InGa2AlO6 [R-3], neutral Al vacancy, 40-atom cell by r2SCAN meta-GGA → computed largest Eg near the Fermi energy 3.051 eV, computed energy separation between the highest filled and lowest empty states 0.061 eV
MgCo6P4 [P-6m2, hexagonal], Te(P) (9-fold site), 1-in-12 replacement by r2SCAN meta-GGA → ΔE_sub 3.73 eV
La3RuIn [R3c, rhombohedral] by HSEsol → density of states within about 0.4 eV of the Fermi energy 0.575 states/eV per atom
Sc2SbBi [P63/mmc, hexagonal], Cd(Sc), 1-in-16 replacement by r2SCAN+SOC → ΔE_sub 2.60 eV
Ag6GaSn [P4/mmm, tetragonal], Pb(Ag) (next to 8 Ag and 4 Ga), 1-in-24 replacement by HSE06 hybrid DFT (remark: doubtful) → density of states within about 0.4 eV of the Fermi energy 0.264 states/eV per atom
CaPtPdGa2 [P4/nmm, tetragonal], (100) slab, 4.1 Å thick by HISS → density of states within about 0.2 eV of the Fermi energy 0.352 states/eV per atom
Sc2RuBi [P4/mmm, tetragonal] by MACE-MPA-0 (machine-learned potential) → formation energy from the elements -0.54 eV atom⁻¹
MoIr5 [C2/m, monoclinic] by r2SCAN meta-GGA → smallest interatomic separation 2.690 Å
ramsdellite-type TiO2, (100) slab, 18.8 Å thick by HSE06 hybrid DFT → valence band maximum below the vacuum level 9.06 eV; vs expt.: TiO2 (phase not stated): ionisation energy 7.3 eV
ordered GaP0.75As0.25 [Cc, monoclinic], neutral O(i), cell size N_atoms = 32 by SCAN+rVV10 → computed largest Eg near the Fermi energy 1.340 eV, computed energy separation between the highest filled and lowest empty states 1.340 eV; vs expt.: GaP0.75As0.25 (alloy, F-43m): band gap 2.12 eV (300 K, indirect, single-crystal epitaxial film, optical measurement)
HfZrCuSi4, (001) thin film, thickness ≈ 7 Å, indices referred to the ordered cell by DFT (PBEsol) → density of states within about 0.2 eV of the Fermi energy 0.448 states/eV per atom
Sc6As5Se [C2/m, monoclinic] by r2SCAN meta-GGA → B0 91 GPa
Y5AgIn4 [P4/mmm], (110) surface, 10.0 Å film by HSE06 hybrid DFT → density of states within about 0.2 eV of the Fermi energy 0.557 states/eV per atom
MgGa3 [Pm-3m], (111) surface, 4.8 Å film by WC → computed band gap Eg 0.00 eV
ScGaAl [P-6m2, hexagonal], Hf(Sc), 1-in-12 replacement by SOGGA → density of states within about 0.4 eV of the Fermi energy 0.352 states/eV per atom
La5AgTe8 [I-4, tetragonal], neutral Ag(Te) (site 1 of 2), cell size N_atoms = 28 by HSE06 hybrid DFT → computed largest Eg near the Fermi energy 1.040 eV, computed energy separation between the highest filled and lowest empty states 0.000 eV
Ti3Pd5 [P4/mmm, tetragonal], Sr(Ti) (next to 10 Pd and 4 Ti), 1-in-12 replacement by DFT (PBEsol) → ΔE_sub 2.38 eV
PtPd3Ni4 [I4/mmm, tetragonal], (100) slab, 7.5 Å thick by DFT (PBEsol) → total magnetic moment per atom 0.55 μ_B/atom
AgBiSF2 [Cmcm, orthorhombic], (100) slab, 7.6 Å thick by HSE06 hybrid DFT → average nearest-neighbor distance 2.267 Å, film thickness t from the outermost nuclear positions 6.763 Å, smallest interatomic separation 2.167 Å
NbS2H, P(S) in a sheet, 1-in-18 replacement by HSE06 hybrid DFT → ΔE_sub 2.52 eV
Mg4La3 [I4/mmm, tetragonal], neutral La(i), cell size N_atoms = 35 by r2SCAN meta-GGA → maximum host-atom displacement Δr_max 0.581 Å
MgSc2Fe [P4/mmm, tetragonal], (110) slab, 6.6 Å thick by DFT-LDA (remark: doubtful: it includes the strain energy of another functional's geometry) → γ_surf 1.55 J/m²
Al3N2P [Cmc21] by r2SCAN meta-GGA → length of lattice vector a 10.13 Å, cell length b 5.760 Å, unit-cell edge length c 5.333 Å, theoretical density 2.986 g cm⁻³, average nearest-neighbor distance 1.981 Å, mean nearest-neighbour (NN) distance of phosphorus for a coordination number of 4 2.340 Å
Mg3La2Pd2 [C2/m, monoclinic] by r2SCAN meta-GGA → formation energy from the elements -0.57 eV atom⁻¹
ScAgF4 [P21/c, monoclinic] by DFT (PBEsol) → length of lattice vector a 5.987 Å, cell length b 5.169 Å, unit-cell edge length c 5.731 Å, theoretical density 4.385 g cm⁻³, average nearest-neighbor distance 2.046 Å, angle between the a and c axes of the conventional cell 102.3 degrees
Ba4PdAu [C2/c, monoclinic], (001) slab, 12.7 Å thick by optB88-vdW → electron work function 1.31 eV
In2ZrTe3 [C2/m], (010) surface, 12.8 Å film by vdW-DF3-opt2 → valence band maximum below the vacuum level 4.69 eV
InGaZnO4 [R3m, rhombohedral], Rh(Ga), 1-in-4 replacement by PBEsol+U → total spin magnetic moment of the cell 2 Bohr magnetons, largest on-site spin moment 1.359 Bohr magnetons
CaTl2I4 [C2/m], (100) surface, 6.5 Å film by DFT (PBEsol) → E_vac − E_CBM 3.22 eV
LiO3 [Imm2], (100) surface, 6.8 Å film by MS1 → electron work function 5.09 eV
Ca2ScCu9 [C2/m, monoclinic] by r2SCAN meta-GGA → length of lattice vector a 8.675 Å, cell length b 5.013 Å, unit-cell edge length c 8.858 Å, theoretical density 6.351 g cm⁻³, average nearest-neighbor distance 2.580 Å, angle between the a and c axes of the conventional cell 108.9 degrees
K2Pt [Fm-3m, cubic], (311) slab, 11.3 Å thick by DFT (PBEsol) → γ_surf 0.41 J/m²